Computed values

Cd2MgZnSTe3 [#8] by HSE06 (remark: doubtful: it includes the strain energy of another functional's geometry) => ΔE_mix vs. P3m1 Cd2Zn2STe3 and P3m1 Cd2Mg2STe3 1.593 meV/atom